O interstitial in amorphous In-Ga-Zn-O (In:Ga:Zn = 4:1:1) (at a site where it rests at charge 0 as a peroxide ion, with O bonded to In at 2.10 Å, In at 2.37 Å, and O bonded to In at 2.23 Å, In at 2.28 Å, Fermi level at the conduction band minimum, against ½O2) was studied in hybrid DFT (HSE06) (remark: a learned potential made the glass; not checked against measurements, and a related check on crystals missed; one site in one model), where its formation energy (charge 0) equals 0.59 eV and its formation energy (charge -2) equals -1.26 eV.
RuO4 adsorbed on a full inhibitor layer of 2,2,6,6-tetramethyl-3,5-heptanedione (enol) (bound by Hthd + NH2* → C11H19O2* + NH3; 1.7 per nm²), less one molecule per cell, on amorphous Si3N4, surface groups: 4.3 NH2/nm² + 4.3 NH/nm² (1.16 nm² cell, gas at 10 Pa) was studied in transition-state theory on HSE06-D3(BJ)//r2SCAN+rVV10 (remark: not checked against measurements; one patch of a glass that a learned potential made; the reference layer relaxed to a lower form; the slab has a lower form; with estimated vibrations), where its log10 of the equilibrium fractional coverage by the intact molecule, ignoring reactions (250 °C) equals -5.3.